Simulation summary

| Formula | Symmetry | Case | Theory | Remark | Result |
|---|---|---|---|---|---|
| Ti2PtAl3 | P63/mmc | - | GGA-PBEsol | without LO-TO splitting | highest zone-center phonon frequency 538 cm-1 |
| Hf$_{4}$PdCu intermetallic | Cmmm, #65 | substitutional Fe impurity at the Cu site, 1/6 substitution | HSE06 | - | density of states within about 0.4 eV of the Fermi level 0.523 states/eV per atom |
| barium indium antimonide (BaIn$_{2}$Sb) | P4mm, #99 | - | MS-B86bl | - | density of states within about 0.4 eV of the Fermi level 0.290 states/eV per atom |
| La$_{2}$Ni$_{2}$Au intermetallic | Cmmm, #65 | - | HSE06 | - | calculated band gap 0.0 eV |
| tantalum molybdenum nitride (TaMoN) | Cm, #8 | substitutional C impurity at the N site, 1/12 substitution | GGA-PBEsol | - | lattice constant a 5.118 Å; lattice constant b 2.949 Å; lattice constant c 5.256 Å; mean distance from the doped site to its 6 nearest neighbours 2.132 Å; change in volume per atom 0.364 % |
| Au5SiSb | P4/mmm | neutral Au-on-Si antisite, 28-atom cell | r²SCAN | - | mean outward shift of the defect site's first shell of neighbours 0.147 Å; largest shift of a host atom 0.184 Å |
| barium gold silver germanide (BaAuAgGe$_{2}$) | I-4m2, #119 | - | TASK | - | density of states within about 0.2 eV of the Fermi level 0.323 states/eV per atom |
| NiPt intermetallic | C2/m, #12 | substitutional Zn impurity at the Ni site (next to 4 Ni and 8 Pt), 1/16 substitution | GGA-PBEsol | doubtful: it relaxed to a cell whose proportions differ from the given one's by over 8% | substitution energy -0.8 eV |
| ZrFeRhGa intermetallic | F-43m, #216 | (110) face, t$_{film}$ = 8.6 Å | rMS-RPBEl | doubtful | work function 4.1 eV |
| thallium zinc chloride (TlZnCl$_{3}$) | C2/m, #12 | (001) face, t$_{film}$ = 9.7 Å | r²SCAN | - | ionization energy 7.3 eV |
| KMgSbBr5Cl | P1 | - | r²SCAN | - | shear modulus (Hill average) 6.25 GPa; Young's modulus (Hill average) 16.43 GPa; energy of mixing from KMgSbCl6 and KMgSbBr6 in the P312 structure -0.252 meV/atom; Poisson's ratio (Hill average) 0.315; longitudinal speed of sound in a polycrystal 2.620 km/s; transverse speed of sound in a polycrystal 1.361 km/s |
| CaAu$_{4}$Ag$_{2}$ intermetallic | I4/mmm, #139 | (101) face, t$_{film}$ = 12.8 Å | HSE06 | - | density of states within about 0.2 eV of the Fermi level 0.251 states/eV per atom |